When the La-decorated O vacancy (2 adjacent Hf replaced with 2 La) in the vicinity of the a-HfO2-on-a-In2O3 interface (0.0 Å deep in a-HfO2, measured from interface 1) is calculated with DFT (r2SCAN) (remark: one site in one model; shallow levels aren't counted; the defect moves or rebonds away from this site), the stable charge state q at E_F = E_V (amorphous In2O3) is 2 e and the stable charge state at the CBM of amorphous In2O3 is 0.00 e.